Calculated properties

## YIrZn4 (space group F-43m)
hybrid DFT (HSE06) results
calculated least direct gap: 1.24 eV
calculated band gap with spin-orbit coupling: 1.04 eV
calculated least direct gap with spin-orbit coupling: 1.22 eV

## Sr3O(CO4) (space group I4/mcm)
DFT (r2SCAN) results
mean Bader basin volume (Sr): 15.8 Å³
mean Bader basin volume (C): 2.5 Å³
mean Bader basin volume (O): 13.3 Å³

## La3Pd5 (space group P-62m)
DFT (r2SCAN) results
interband ε2 (0.5 eV): 83
interband ε2 (0.75 eV): 53
interband ε2 (1 eV): 23
interband ε2 (1.25 eV): 16
interband ε2 (1.5 eV): 13
interband ε2 (2 eV): 15

## Hg2InBi5 (space group Cm)
r2SCAN+rVV10 results
field gradient Vzz (In): 5.83 ×10²¹ V/m²
field gradient's asymmetry (In): 0.71
quadrupole coupling size (In): 109 MHz
highest NQR line (In): 17.4 MHz

## TlAgSO4 (space group P6_3)
DFT (r2SCAN) results
mean electron effective mass: 0.97 electron masses

## BaBi2S4 (space group Cc)
r2SCAN+rVV10 results
shear modulus: 14.3 GPa
Young's modulus: 36.6 GPa
Poisson ratio: 0.28
density: 6.03 g/cm³
hydrostatic bulk modulus: 28.0 GPa
universal anisotropy index: 0.83

## Fr5H3Br2 (space group C2/m)
r2SCAN+rVV10 results
volume: 39.9 Å³ per atom

## FeF6 (space group C2/c)
r2SCAN+U+rVV10 results
calculated band gap: 1.23 eV

## MgFeGe2O6 (space group P2_1/c)
r2SCAN+U results
nearest neighbours (Ge–O): 1.71 Å
nearest neighbours (Mg–O): 2.00 Å
nearest neighbours (Fe–O): 2.03 Å

## TiNbPd (space group P4/nmm)
DFT (r2SCAN) results
nearest neighbours (Ti–Pd): 2.66 Å
nearest neighbours (Nb–Nb): 2.75 Å

## LaAu5Zn (space group I-4m2)
DFT (r2SCAN) results
electrons per atom (filled shells, La 5d): 2.3
band centre from the Fermi level (filled shells, La 5d): -3.19 eV
electrons per atom (filled shells, La 4f): 0.2
band centre from the Fermi level (filled shells, La 4f): -2.79 eV
electrons per atom (filled shells, Au 5d): 9.7
band centre from the Fermi level (filled shells, Au 5d): -4.58 eV

## Cd3Tl2Sb3 (space group C2/m)
r2SCAN+rVV10 results
mean Bader charge (Cd): 0.32 e
mean Bader charge (Tl): 0.33 e
mean Bader charge (Sb): -0.54 e

## La9In3N2 (space group P-3m1)
DFT (r2SCAN) results
nearest neighbours (La–N): 2.46 Å
nearest neighbours (La–In): 3.63 Å

## Y4Rh3 (space group R-3m)
DFT (r2SCAN) results
absorption of a small sphere in water (400 to 700 nm): 22 μm²/μm³
absorption of a small sphere in water (700 to 1350 nm): 5.7 μm²/μm³

## CsAlO2 (space group Fd-3m)
hybrid DFT (HSE06) results
calculated band gap: 6.14 eV

## TiVCr (space group I4mm)
DFT (r2SCAN) results
wavelength (dip in reflectance): 490 nm
reflectance (dip in reflectance): 50 %

## Ti5CN4 (space group Immm)
DFT (r2SCAN) results
width of hyperbolic range: 0.00 eV
mean interband ε2 from 800 to 2500 nm: 9.5

## Rb2Sb4O11 (space group C2/m)
hybrid DFT (HSE06) results
calculated least direct gap: 3.91 eV
calculated band gap with spin-orbit coupling: 3.87 eV
calculated least direct gap with spin-orbit coupling: 3.91 eV

## Au8Al2Sn (space group C2/m)
DFT (r2SCAN) results
reflectance (450 nm): 72 %
reflectance (550 nm): 73 %
reflectance (633 nm): 74 %
reflectance (650 nm): 74 %

## Pd5Pt4Au (space group P4/mmm)
DFT (r2SCAN) results
Curie temperature: 147 K
mean field temperature: 205 K
Curie Weiss temperature: 196 K
magnon bandwidth: 580 meV

## Sc2Pd3Si (space group P63/mmc)
DFT (r2SCAN) results
reflectance (450 nm): 54 %
reflectance (550 nm): 55 %
reflectance (633 nm): 59 %
reflectance (650 nm): 59 %

## Cs2CdCl2F2 (space group I4/mmm)
hybrid DFT (HSE06) results
calculated band gap: 5.35 eV

## Y3Ni4Ge4 (space group Immm)
DFT (r2SCAN) results
mean Bader charge (Y): 1.66 e
mean Bader charge (Ni): -0.38 e
mean Bader charge (Ge): -0.87 e

## Bi3InMo2O12 (space group C2/c)
DFT (r2SCAN) results
electron mass (at 8° from c): 1.4 m_e
electron mass (at 8° from the normal to the bc plane): 5.8 m_e
electron mass (along b): 15 m_e

## K2UNp2S6 (space group C2/m)
r2SCAN+rVV10 results
hole mass (along a): 5.1 m_e
hole mass (along b): 5.5 m_e

## Zr2NiIn5 (space group P42/mnm)
DFT (r2SCAN) results
remark: metallic, and in good metals electrons carry most of the heat
bulk over shear modulus: 1.81
longitudinal sound speed: 4.47 km/s
transverse sound speed: 2.52 km/s
mean sound speed: 2.81 km/s
Debye temperature: 301 K
minimum lattice thermal conductivity: 0.69 W/(m K)

## EuLu2O4 (space group Pnma)
DFT (r2SCAN) results
energy above hull: 0.0 meV/atom
cohesive energy: 6.80 eV/atom
density: 9.77 g/cm³

## CoGa2 (space group I4/mmm)
DFT (r2SCAN) results
volume: 14.8 Å³ per atom

## CaIn5Al (space group P4/mmm)
DFT (r2SCAN) results
electrons per atom (filled shells, In 5s): 1.3
band centre from the Fermi level (filled shells, In 5s): -5.02 eV
electrons per atom (filled shells, In 5p): 2.0
band centre from the Fermi level (filled shells, In 5p): -3.08 eV
electrons per atom (filled shells, Al 3p): 2.2
band centre from the Fermi level (filled shells, Al 3p): -4.18 eV

## Nd2Br3 (space group C2/m)
r2SCAN+rVV10 results
remark: 4f levels left out
calculated least direct gap: 0.67 eV

## PdCu5Al6 (space group Cmmm)
DFT (r2SCAN) results
interband ε2 (3 eV): 15
interband ε2 (5 eV): 5.4

## C14H18BrNOS (space group P2_1)
r2SCAN+rVV10 results
shear modulus: 4.9 GPa
Young's modulus: 12.7 GPa
Poisson ratio: 0.31
density: 1.53 g/cm³
hydrostatic bulk modulus: 10.6 GPa
universal anisotropy index: 1.1